Calculated properties

LaRu3B2 [P6/mmm]; DFT (r2SCAN); formation energy: -0.44 eV per atom
CaO6Pt3 [C2/m]; DFT (r2SCAN); formation energy: -0.99 eV per atom
F6Li3U [Cmcm]; hybrid DFT (HSE06); formation energy: -3.42 eV per atom
Li2N4Nb3 [R-3m]; DFT (r2SCAN); formation energy: -1.05 eV per atom
Li2O3Si [C2/m]; DFT (r2SCAN); formation energy: -2.66 eV per atom [expt.: Li2O3Si (Cmc21): formation enthalpy = -381.2 kcal/mol (single crystal, 298 K)]
Bi4Sm3 [P4/nmm]; r²SCAN+rVV10; formation energy: -0.96 eV per atom
Al2YZn10 [Fmmm]; DFT (r2SCAN); formation energy: -0.19 eV per atom
AlC2NSi2 [P3m1]; r²SCAN+rVV10; formation energy: -0.74 eV per atom